Computed values

crystal & space group & case & method & result \\
\hline
Sc3AlN4 & C2/m & +1.5% biaxial strain in the (001) plane & vdW-DF2 & volume 11 Å³ per atom \\
Ir6SiGe & I-42m & +2.25% uniaxial strain along [001] & DFT-PBEsol & lowest optical phonon at the zone centre (negative if imaginary) 65.23 cm⁻¹ \\